Q: What does r2SCAN ΔSCF on r2SCAN+rVV10 geometries give for a Zr atom (in C4H14N2OZr; bonded to O and 2 N, and to 3 O of the surface) of the adsorbed product of the step O-Zr(NMe2)3* + H2O → O-Zr(NMe2)2(OH)* + HNMe2 (earlier: Zr(NMe2)4 binds at O-H and loses NMe2 as HNMe2) on a-Ta2O5 with OH coverage of 4.7 nm⁻² (coverage 0.79 per nm²) (remark: its lab check passed, but had no case like this; one small patch, and a learned potential made the glass; the surface is metastable, as it has a lower form; one NMe2 had taken a further hydrogen beforehand, which the equation doesn't show; its calibration, in a metal, may not carry over; the product may have lower forms; less sure for a transition metal in a compound)?
A: The Zr 3d5/2 BE (vs. E_vac of the adsorbate-free surface, one-point calibration to experiment) is 186.48 eV.

Task: estimate the PBEsol ΔSCF on r2SCAN+rVV10 geometries result for a surface Zr atom (bonded to 6 O, and to N of the adsorbate; 1.6 Å below the adsorbate-free surface's top heavy atom) beside intact adsorbed SiH2(NHtBu)2 on hydroxylated m-ZrO2(-111) at a bridging OH coverage of 4.5 nm⁻² (coverage 0.75 per nm²) (remark: its lab check passed, but had no case like this; its calibration, in a metal, may not carry over; a bond of the surface opens; less sure for a transition metal in a compound).
Answer: Zr 3d5/2 BE (vs. E_vac of the adsorbate-free surface, one-point calibration to experiment) 185.61 eV

Task: estimate the r2SCAN ΔSCF on r2SCAN+rVV10 geometries result for a Zr atom (bonded to 4 N, and to O of the surface) of intact adsorbed Zr(NEtMe)4 on dried amorphous SiO2, with strained, exposed Si and 1.4 free OH per nm² (coverage 0.69 per nm²) (remark: its lab check passed, but had no case like this; one small patch, and a learned potential made the glass; the surface is metastable, as it has a lower form; its calibration, in a metal, may not carry over; at best metastable, as a reacted form is lower; less sure for a transition metal in a compound).
Answer: Zr 3d5/2 BE (vs. E_vac of the adsorbate-free surface, one-point calibration to experiment) 186.18 eV

Q: What does PBEsol ΔSCF on r2SCAN+rVV10 geometries give for a Zr atom (in C12H33N4Zr; bonded to 4 N, and to O of the surface) of reacted Zr(NEtMe)4 (turned into C12H33N4Zr (with H from the slab, on O)) on a-Al2O3 with OH coverage of 7.2 nm⁻² (coverage 0.45 per nm²) (remark: its lab check passed, but had no case like this; one small patch, and a learned potential made the glass; the surface is metastable, as it has a lower form; its calibration, in a metal, may not carry over; other products may be lower; less sure for a transition metal in a compound)?
A: The Zr 3d5/2 BE (vs. E_vac of the adsorbate-free surface, one-point calibration to experiment) is 185.40 eV.